Computed values

formula	case	theory	remark	smaller of the two silicon normal-mode frequencies transverse to the reaction path with the host immobilized [cm^-1]	frequency ν of the stiffer of the two Si vibrations perpendicular to the diffusion path, host held fixed [cm^-1]
activated complex for silicon diffusion into the (100) face of copper	1.7 Si/nm², most stable surface site ↔ most stable subsurface site at 2.15–4.3 Å depth	rev-vdW-DF2	a whole plane shifted sideways, so it may depend on the slab's size; the saddle leads to a state with a displaced host atom	349	359